Simulation summary

Calculations on ordered ZnS0.75Se0.25 (P3m1) (+2% axial strain along [11-20] at fixed cross-section) with GGA-PBEsol yield an electron effective mass of 0.15 m_0.

With GGA-PBEsol, we obtain for TiPtIr2Si4 (Pm) (-3% [001] uniaxial strain) an electronic density of states near the Fermi level (within about 0.2 eV) of 0.422 states/eV per atom, an energy relative to the unstrained structure of 6.801 meV atom⁻¹ and a uniaxial stress σ (positive in tension) of -4.816 GPa.

Calculations on CdSnO2 (P21/m) (under 4 GPa pressure) with GGA-PBE yield an electron effective mass of 0.39 m_0.

Calculations on ordered Sc0.5Al0.5N (Cm) (-1.5% (010) biaxial strain, out-of-plane dimension fixed) with GGA-PBE yield an orientationally averaged effective hole mass (harmonic average) of 2.889 m_0, an energy relative to the unstrained structure of 6.603 meV atom⁻¹ and an average in-plane normal stress (+ tensile, − compressive) of -5.590 GPa.

Calculations on GaSe (I4/mcm) (+2.4% axial strain along [110] at fixed cross-section) with r²SCAN yield a mean nearest-neighbour distance of 2.606 angstrom, a shortest Ga–neighbor distance in the first coordination shell of 2.428 angstrom and a distance from gallium to the furthest atom in its first coordination sphere of 3.350 angstrom.

With GGA-PBEsol, we obtain for SnSi2O6 (C2) an a-axis lattice constant of 9.201 angstrom, a lattice constant b of 4.869 angstrom, a length of lattice vector c of 5.686 angstrom, a mass per unit volume of 3.532 g/cm3, a mean nearest-neighbour distance of 1.662 angstrom and a lattice angle β of the conventional cell of 90.72 degrees.

With HSEsol, we obtain for ZrSiC2 (P63mc) a computed VBM–CBM gap of 1.24 eV.

Calculations on rock-salt LiCl (biaxially strained by +2.4% in the (110) plane) with PET-OMAD-S (machine-learned potential) yield an energy relative to the unstrained structure of 4.068 meV atom⁻¹ and an average in-plane normal stress (+ tensile, − compressive) of 1.634 GPa.

With PET-MAD-S 1.6 (machine-learned potential), we obtain for HfSiC2 (R3m) a V/N of 13.1 Å^3/atom.

Calculations on a 2D sheet of CeTe3 with GGA-PBEsol yield a computed VBM–CBM gap of 0.00 eV.

With PBE0@PBE, we obtain for InGaAsCl (R3m) a computed VBM–CBM gap of 2.21 eV.

With GGA-PBE, we obtain for MnGeN2 (P3m1) (+2% (0001) biaxial strain, out-of-plane dimension fixed) (remark: not the ground state; doubtful) an electronic density of states near the Fermi level (within about 0.2 eV) of 0.596 states/eV per atom, a spin polarisation in the vicinity of the Fermi level of 8.13 % and an energy relative to the unstrained structure of 1.458 meV atom⁻¹.